First-principles data

Within r2SCAN meta-GGA, LiZr$_5$Sb$_3$ (space group P6$_3$/mcm) is found to have a magnetic moment of 0.00 μ_B/atom.